When Mo4Rh8Co3Ir (space group No. 8) is calculated with HSE06 (remark: doubtful), the heat of formation is -0.27 eV per atom.

We ran HSE06 on TaCu2In (space group No. 123) and found that its density of states N(E) averaged over approximately EF ± 0.2 eV is 0.335 states/eV per atom and its Fermi velocity averaged over the Fermi surface is 8.697 10⁵ m/s.

We ran PBEsol on CaMnF6 (space group No. 149) and found that its unit-cell parameter a is 5.089 Å, its c is 4.828 Å, its ρ is 3.205 g/cm3 and its mean NN distance is 1.868 Å. Measurements on CaMnF6 (LiSbF6 type, R-3) find a density of 3.07 g/cm³ (powder, X-ray density).

We ran r²SCAN on Sc2AsSb (space group No. 227) and found that its heat of formation is -1.35 eV per atom.

When CS14 (space group No. 166) (at 4 GPa) is calculated with evGW0@r2SCAN, the calculated Eg (direct) is 4.052 eV.

When Ni2Ag2In5Bi (space group No. 156) (+1.5% biaxial strain in the (0001) plane) is calculated with r²SCAN (remark: doubtful), the density of states N(E) averaged over approximately EF ± 0.2 eV is 0.447 states/eV per atom.

We ran HSE06 on Pb3ZrTi2O9 (space group P4/mmm) (at 6 GPa) and found that its calculated Eg (direct) is 2.735 eV.

When Hg2Mn2STe3 (space group No. 47) is calculated with optB88-vdW, the net spin moment is 1.19 μB/atom.

When VMo3S7Se (space group Cm) is calculated with rVV10, the V/N is 18.6 A^3/atom.

When Hf2Cu2GeSiAs2 (space group No. 115) is calculated with HSE06, the heat of formation is -0.63 eV per atom.

We ran r²SCAN on Sr4In3AuN4 (space group I4mm) (-0.75% biaxial strain in the (001) plane) and found that its density of states N(E) averaged over approximately EF ± 0.4 eV is 0.326 states/eV per atom, its strain energy per atom is 1.045 meV per atom and its mean biaxial stress (tension positive) is -1.002 GPa.

When Ti3Ta2NbGe4 (space group No. 38) is calculated with TPSS, the calculated bandgap energy is 0.00 eV.